Simulation summary

tetragonal CuInP4Sn2 (space group No. 82), neutral point defect Va_Sn (site 1 of 2), periodic cell with 32 atoms | PW91 (remark: doubtful) | net spin moment of the cell 0.386 μB | largest spin moment on one atom 0.018 μB
orthorhombic GeO8SiSn2 (space group No. 71) | PBEsol+D3(BJ) (remark: doubtful: it includes the strain energy of another functional's geometry) | formation energy -2.01 eV/atom
monoclinic InN6Sc5 (space group No. 12), (010) slab, 4.8 Å thick | PBE | calculated band gap 0.00 eV
SrY2B2O7 (space group R32) | PBE | hole mass (harmonic mean over directions) 3.738 m_e